Calculated properties

DFT (PBEsol) predicts that Sr2Y2Cu2SeSTe4 [Amm2, orthorhombic] has an electron effective mass of 0.49 m0.
WC predicts that orthorhombic SrCuO2 (remark: doubtful: it includes the strain energy of another functional's geometry) has a formation energy of -1.9 eV per atom.